According to r2SCAN+rVV10, K3LiPu2Se6 (potassium lithium plutonium selenide) (C2/m) has a mean electron mass of 6.80 electron masses.